[HSE] Si, interstitial Ti atom (Ti_i), charge +2, spin 1, about C3v symmetry, nucleus: Si with 4 Si at 2.35 to 2.36 Å, 5.95 Å from the atom with the most spin, mean of 3 alike (remark: the isotropic part lacks core polarization): ²⁹Si A-tensor principal component of least magnitude = -3.03 MHz, ²⁹Si principal hyperfine coupling constant (intermediate in magnitude) = -3.05 MHz, largest-magnitude principal component of A(²⁹Si) = -3.64 MHz
[r²SCAN] orthorhombic Y3In5 (Cmcm), structure optimized with r2SCAN, axes chosen so that c > a > b: average Fermi velocity = 4.98 ×10⁵ m/s
[r²SCAN] amorphous Ga-Zn-O with Ga:Zn = 1:5, O atom (bonded to 1 Ga and 2 Zn; to 1 Ga and 3 Zn without the defect; 3.04 Å from the defect) at interstitial H (charge -1; as H on metal; nearest metals Zn at 1.7 Å, Zn at 2.0 Å, Zn at 2.2 Å, Zn at 3.0 Å and Ga at 3.2 Å) (remark: not checked against measurements; a learned potential made the glass; usually not the lowest form at this charge; without the cell's charged background, about 0.2 eV higher per unit of positive charge; with the core hole its sign may differ): initial-state O 1s core-level binding energy shift relative to the O average in the defect-free film = -0.29 eV, O 1s binding energy shift in the initial-state approximation, relative to the same atom without the defect = -0.42 eV
[r2SCAN+rVV10] amorphous Al2O3, reaction Al-O + CH3OH → Al-OCH3 + H-O of one molecule with one Al-O bond, at one 1.81 Å bond picked as typical, with the attacked Al bonded to 4 O, and the leaving O to 4 Al at angles of 105°, 106° and 109° to the bond, in the product (remark: a learned potential made the glass; other bonds change too): attacked-Al Bader charge = 2.49 e, Bader effective charge of the departing O atom = -1.54 e, net atomic charge of the molecule's O from Bader analysis = -1.42 e, Bader charge of the transferred hydrogen = 0.66 e